Task: estimate the r²SCAN result for interstitial H at the Σ5 (210)[001] symmetric tilt grain boundary in CsCl-type RuAl (one solute atom per 1.19 nm²) (remark: not checked against measurements).
Answer: segregation energy from an interstitial site in bulk RuAl (negative if bound) (most stable site) -0.41 eV